DFT results

Compound	Symmetry	Functional	Result
TlBiSnCl6	P4_2nm, tetragonal	r2SCAN+rVV10	nearest neighbours (Bi–Cl) 2.70 Å; nearest neighbours (Sn–Cl) 2.78 Å; nearest neighbours (Tl–Cl) 3.10 Å
(C6H10O4N2)Cl2	P-1, triclinic	r2SCAN+rVV10	nearest neighbours (H–O) 0.98 Å; nearest neighbours (H–N) 1.03 Å; nearest neighbours (C–O) 1.35 Å; nearest neighbours (C–C) 1.39 Å; nearest neighbours (H–Cl) 2.09 Å
ScV2Fe9	R-3m, rhombohedral	r2SCAN	nearest neighbours (Fe–Fe) 2.36 Å; nearest neighbours (V–Fe) 2.78 Å; nearest neighbours (Sc–Fe) 2.80 Å
Ca5(PO4)3Br	P6_3/m, hexagonal	r2SCAN	nearest neighbours (P–O) 1.53 Å; nearest neighbours (Ca–O) 2.27 Å; nearest neighbours (Ca–Br) 3.06 Å
Ta2VCr3	R-3m, rhombohedral	r2SCAN	nearest neighbours (Cr–Cr) 2.44 Å; nearest neighbours (V–Cr) 2.47 Å; nearest neighbours (Ta–V) 2.87 Å
LiMn3(HPO4)2(PO4)	C2/c	r2SCAN+U	nearest neighbours (H–O) 1.07 Å; nearest neighbours (P–O) 1.51 Å; nearest neighbours (Li–O) 2.14 Å; nearest neighbours (Mn–O) 2.15 Å
Li5InBr8	F-43m, cubic	r2SCAN+rVV10	nearest neighbours (Li–Br) 2.50 Å; nearest neighbours (In–Br) 2.54 Å
La6Ge2AsS3	C2/m, monoclinic	r2SCAN+rVV10	nearest neighbours (La–Ge) 3.00 Å; nearest neighbours (La–S) 3.03 Å; nearest neighbours (La–As) 3.04 Å
ε-Cu3Sb	-	r2SCAN	nearest neighbours (Cu–Cu) 2.57 Å; nearest neighbours (Cu–Sb) 2.72 Å
SrTi(PO4)2	C2/m, monoclinic	r2SCAN	nearest neighbours (P–O) 1.51 Å; nearest neighbours (Ti–O) 1.88 Å; nearest neighbours (Sr–O) 2.61 Å
Rb2Na2CeO4	C2/m, monoclinic	r2SCAN	nearest neighbours (Ce–O) 2.21 Å; nearest neighbours (Na–O) 2.28 Å; nearest neighbours (Rb–O) 2.77 Å
YCu4Ag	F-43m, cubic	r2SCAN	nearest neighbours (Cu–Cu) 2.48 Å; nearest neighbours (Cu–Ag) 2.94 Å; nearest neighbours (Y–Cu) 2.94 Å